* Cu2SnSe2Br2 (space group R-3m, rhombohedral): r²SCAN formation energy per atom -0.4 eV atom⁻¹
* AgTe3 (space group R-3m), (11-26) surface: r²SCAN surface energy per unit area 0.1 J/m^2
* Bi2Se2S (space group Pnma): Meep, on r2SCAN with the gap of HSE06 extinction ratio of the wire-grid polariser at a wavelength of 365 nm 54.2 dB, wire-grid polarizer transmittance at 365 nm 56 %
* Li4CrVO6 (space group C2): r2SCAN+U density 3.81 g/cm3, energy relative to competing phases 91 meV per atom
* MgRh2S4 (space group Fd-3m): r²SCAN net magnetic moment μ 0.0 μB/atom
* NaTmF4 (space group P3): r²SCAN formation energy per atom -4.1 eV atom⁻¹
* Cu2Ge3As2Te2 (space group Cmc21, orthorhombic): r2SCAN+rVV10 net magnetic moment μ 0.0 μB/atom
* Be3AlN3 (space group P63/mmc, hexagonal), temperature: 300, grain: 20: Boltzmann equation in r2SCAN Tr(κ_L)/3 at 300 K from DFT (r2SCAN) and the Boltzmann transport equation 24.06 W/(m·K), lowest directional κ_L at 300 K (r2SCAN, phonon BTE) 16.95 W/(m·K), r2SCAN Boltzmann-transport lattice thermal conductivity anisotropy (highest/lowest direction) at 300 K 1.63, mean phonon Γ/ω at 300 K (r2SCAN BTE) 1.40 %, relative coherence contribution to the lattice thermal conductivity at 300 K (BTE, r2SCAN) 3.00 %, r²SCAN κ_l,avg at T = 300 K and grain size d = 20 nm 12.3 W/(m·K)
* HgSiO3 (space group I-4, tetragonal): r2SCAN0 (remark: without LO-TO splitting) maximum zone-center phonon frequency (no LO-TO splitting) 1096 cm⁻¹
* Sc4SnSb3 (space group Pm-3m, cubic): r2SCAN, with independent particles film extinction coefficient at 365 nm 2.46, film RI at 365 nm 2.69
* Mg4RhPd (space group F-43m): r²SCAN modulus of elasticity in shear 37 GPa, E 96 GPa
* TaNiIr (space group Pnma), (201) surface, no spin: r²SCAN vacuum work function 4.4 eV